Computed values

r2SCAN+rVV10 predicts that pseudomorphic Cu/Rh(111) has a biaxial misfit strain (positive if stretched) (against its own fcc (111)) of 6.4 %.

r2SCAN+rVV10 gives pseudomorphic W/Fe(100) a biaxial misfit strain (positive if stretched) (against its own bcc (100)) of -9.7 % and a biaxial misfit strain (positive if stretched) (against fcc (100) at the same volume per atom) of 1.4 %.